NiAg2In4 in R-3m by r2SCAN => minimum optical phonon frequency ω_min at the Γ point (imaginary modes negative) 61.00 1/cm
ordered Ge0.75Si0.25 in R3m, No. 160, (0001) plane strained biaxially by +1% by Tersoff (force field) => energy relative to the unstrained structure 2.580 meV per atom, average in-plane stress (σxx + σyy)/2 (tensile > 0) 1.858 GPa
BiCsF6Tl2 in R3, No. 146 by r2SCAN (remark: without LO-TO splitting) => highest phonon wavenumber at q = 0 (without LO–TO splitting) 439 1/cm
Ba2FeH6 in Fm-3m, No. 225 by revTPSS => formation enthalpy -0.5 eV per atom
In2SSe2 in Imm2, No. 44 by DD-RSH-CAM => calculated direct band gap 2.026 eV
GaLi2ScSe4 in I-4, No. 82 by MACE-MPA-0 (machine-learned potential) => bulk modulus B0 29 GPa
ordered Ta0.75Nb0.25As in C2, No. 5 by r2SCAN => volume per atom 17 Å³/atom
GeSiV in I4mm, No. 107, using the WGeSi cell parameters by PBEsol => mean nearest-neighbour distance 2.608 Å, ⟨dNN⟩ (V site, 10-fold coordination) 2.656 Å
AlCoNiTi in Pmmm, No. 47 by PBEsol => volume per atom 12 Å³/atom
Br4CoCu2 in I-42m, No. 121 by r2SCAN => magnetic moment per atom 0.4 Bohr magnetons per atom
Cu5Si in P-62m, No. 189 by PBEsol => elastic stiffness coefficient c33 300.2 GPa, elastic stiffness coefficient c44 56.22 GPa, Drude ħω_p (rms average over x, y and z) 7.216 eV, bare in-plane plasma frequency ωp,ab 6.726 eV, Drude ħω_p (c-axis component) 8.108 eV, ρ0λ averaged over transport directions 8.113 10⁻¹⁶ Ω m²
ordered W0.125Mo0.875 in I4/mmm, No. 139 by HSE06 (remark: doubtful: it includes the strain energy of another functional's geometry) => formation enthalpy 0.0 eV per atom
ordered Cd0.25Zn0.75S0.75Se0.25 in R3m, No. 160 by r²SCAN+D3(BJ)-ATM => directionally averaged hole effective mass (harmonic mean) 0.427 m_0
MgBeCd4Se2Te4 in C2, +1% uniaxial strain along [010] by PBEsol (remark: doubtful) => average high-frequency dielectric constant 7.902, static refractive index n(0) averaged over directions 2.811
C4MoTaV2 in R3m, No. 160 by PET-OMat-S (machine-learned potential) => bulk modulus B0 284 GPa
ordered Hf0.5Zr0.5SnS4 in C2/m, No. 12 by MACE-MPA-0 (machine-learned potential) => volume per atom 24 Å³/atom